Computed values

With LAK on r2SCAN geometries, we obtain for a Ga atom (bonded to 4 O; 3.67 Å from the defect) at an O vacancy holding one H (charge -1; as H on metal; the missing O was bonded to 1 In and 3 Ga; nearest metals Ga at 2.0 Å, Ga at 2.2 Å, Ga at 2.5 Å, In at 2.5 Å and In at 2.9 Å) in a-InGaZnO4 (remark: such values missed their lab check; a learned potential made the glass; metals trap two of the electrons, and in HSE06 such forms are almost never as stable as charge +1) a NQCC C_Q for Ga-71 of 18.3 MHz.